Calculated properties

- aqueous Si–O hydrolysis (cluster: SiH₂(GeH₃)-OH, model for: SiGe, reagent: H2O, assisting species: H₃PO₄), 1 M etchant, 3 more waters treated explicitly, associative channel: LC-ωPBE-D3(BJ)/SMD//B3LYP-D4 (remark: this method missed its lab check; the change with temperature is unreliable) log10 of the Eyring rate per bond in s⁻¹ (80 °C, 1 mol/L of etchant) 3.1, log10 of the Eyring rate per bond in s⁻¹ (160 °C, 1 mol/L of etchant) 3.2
- aqueous Si-N bond cleavage of SiF₂-NH within the ring cluster SiF₂NH(SiH₂NH) (silicon nitride model) by F⁻, 1 M etchant, 3 more waters treated explicitly, associative channel: ωB97M-V/C-PCM//B3LYP-D4 (remark: this method missed its lab check; the change with temperature is unreliable; ωB97M-V's Si-N barriers are far below those from measured etch rates) log10 of the Eyring rate per bond in s⁻¹ (80 °C, 1 mol/L of etchant) 6.4
- aqueous-phase scission of the yttrium–oxygen bond in Y(OH)₂(H₂O)-OY(OH)₂(H₂O) (a molecular model for Y₂O₃) by HF, 3 additional explicit water molecules, 1 M etchant, pathway in which the metal first binds the incoming group: PBE0-D3(BJ)/SMD//B3LYP-D4 (remark: this method missed its lab check; the change with temperature is unreliable; the metal has fewer neighbors than in many solids, so may react far more easily than its film; the metal may hold too few waters; ωB97M-V's barriers on metals are below measured ones; forms with a further bridge, which can be much lower, were left out) log10 of the Eyring rate per bond in s⁻¹ (80 °C, 1 mol/L of etchant) 7.6
- Si–Ge bond scission in Si(GeH₃)₃-GeH₃, a molecular model of SiGe, via acidic hydrolysis with H₃O⁺ in water, adduct-free direct pathway, 1 M etchant, 3 added explicit waters: ωB97M-V/C-PCM//B3LYP-D4 (remark: this method missed its lab check; the change with temperature is unreliable; probably too high, as the hydronium must stay beside the bond; ωB97M-V's barriers for Ge and SiGe are far above those from measured etch rates) log10 of the Eyring rate per bond in s⁻¹ (80 °C, 1 mol/L of etchant) -20.5, log10 of the Eyring rate per bond in s⁻¹ (160 °C, 1 mol/L of etchant) -16.2
- the aqueous cleavage of the Ge-H bond of Ge(SiH3)3-H (a cluster model of SiGe) by F⁻ with NH4⁺, 3 further explicit waters, etchant at 1 mol/L, its parts already together, direct path with no adduct: ωB97M-V/C-PCM//B3LYP-D4 (remark: this method missed its lab check; the change with temperature is unreliable; ωB97M-V's barriers for Ge and SiGe are far above those from measured etch rates) log10 of the Eyring rate per bond in s⁻¹ (80 °C, 1 mol/L of preassociated etchant) -11.7
- cleavage of the Ga–N bond by aqueous F⁻ in the Ga(OH)F(H₂O)-NHGa(OH)₂(H₂O) cluster model of GaN, 3 additional explicit water molecules, 1 M etchant, pathway in which the metal first binds the incoming group: PBE0-D3(BJ)/SMD//B3LYP-D4 (remark: this method missed its lab check; the change with temperature is unreliable; the metal has fewer neighbors than in many solids, so may react far more easily than its film; the metal may hold too few waters; ωB97M-V's barriers on metals are below measured ones; forms with a further bridge, which can be much lower, were left out) log10 of the Eyring rate per bond in s⁻¹ (80 °C, 1 mol/L of etchant) 4.2
- the aqueous cleavage of the Y-O bond of YF2(H2O)-OY(OH)2(H2O) (a cluster model of Y2O3) by H2O2 (keeping its O-O bond), 3 further explicit waters, etchant at 1 mol/L, a path on which the metal first binds the new group: r²SCAN-D4/SMD//B3LYP-D4 (remark: this method missed its lab check; the change with temperature is unreliable; the metal has fewer neighbors than in many solids, so may react far more easily than its film; the metal may hold too few waters; ωB97M-V's barriers on metals are below measured ones; forms with a further bridge, which can be much lower, were left out) log10 of the Eyring rate per bond in s⁻¹ (80 °C, 1 mol/L of etchant) 7.2
- the aqueous cleavage of the Si-O bond of Si(CH3)2-O in the ring Si(CH3)2O(SiH2O) (a cluster model of a low-k organosilicate) by acid hydrolysis with H3O⁺, 3 further explicit waters, etchant at 1 mol/L, associative path: DLPNO-CCSD(T)/CBS//B3LYP-D4 plus ωB97M-V/SMD solvation (remark: this method missed its lab check; the change with temperature is unreliable; probably too high, as the hydronium must stay beside the bond) log10 of the Eyring rate per bond in s⁻¹ (80 °C, 1 mol/L of etchant) 3.4, log10 of the Eyring rate per bond in s⁻¹ (160 °C, 1 mol/L of etchant) 3.4
- aqueous oxidation of the Ge-H bond of GeH2(GeH3)-H (a cluster model of germanium) by peracetic acid with HF, extra explicit H2O: 3, etchant: 1 M and preassociated, oxidation: single-step: LC-ωPBE-D3(BJ)/SMD//B3LYP-D4 (remark: this method missed its lab check; the change with temperature is unreliable; B3LYP-D4 and ωB97M-V disagree, so the saddle may be misplaced; ωB97M-V's barriers for Ge and SiGe are far above those from measured etch rates) log10 of the Eyring rate per bond in s⁻¹ (80 °C, 1 mol/L of preassociated etchant) -10.3
- Si-N cleavage reaction in the SiN_x wet etch by aqueous H₃PO₄ (model cluster Si(OH)₃-NHSiH₃), +1 explicit H2O, [etchant] = 1 M, associative route: PBE0-D3(BJ)/SMD//B3LYP-D4 (remark: this method missed its lab check; the change with temperature is unreliable; ωB97M-V's Si-N barriers are far below those from measured etch rates) log10 of the Eyring rate per bond in s⁻¹ (80 °C, 1 mol/L of etchant) 6.5, log10 of the Eyring rate per bond in s⁻¹ (160 °C, 1 mol/L of etchant) 5.8
- aqueous reaction of water with the InN model cluster In(OH)₂(H₂O)-NHIn(OH)₂(H₂O) that breaks the In–N bond, 3 extra explicit H2O, pure water, hydrolysis reaction: LC-ωPBE-D3(BJ)/SMD//B3LYP-D4 (remark: this method missed its lab check; the change with temperature is unreliable; the metal has fewer neighbors than in many solids, so may react far more easily than its film; the metal may hold too few waters; ωB97M-V's barriers on metals are below measured ones; forms with a further bridge, which can be much lower, were left out) log10 of the Eyring rate per bond in s⁻¹ (80 °C, in pure water) 4.3, log10 of the Eyring rate per bond in s⁻¹ (160 °C, in pure water) 5.7
- aqueous scission of the Si-Si bond in Si(OH)₂-Si by HF together with H₃O⁺ on the edge of a 10-atom silicon cage terminated with H, a cluster model of Si (100), associative mechanism, 3 additional explicit waters, preformed etchant complex at 1 mol/L: PBE0-D3(BJ)/SMD//B3LYP-D4 (remark: this method missed its lab check; the change with temperature is unreliable; a lower path may exist) log10 of the Eyring rate per bond in s⁻¹ (80 °C, 1 mol/L of preassociated etchant) -1.7